Calculated properties

| compound | space group | theory | result |
|---|---|---|---|
| La2Pd2Si3 | Cmcm | r²SCAN | mean Bader charge (La) 1.46 e; mean Bader charge (Pd) -0.65 e; mean Bader charge (Si) -0.54 e |
| ScHf$_2$Al$_9$ | P4/mmm, No. 123 | r²SCAN | mean interband ε2 from 800 to 2500 nm 31 |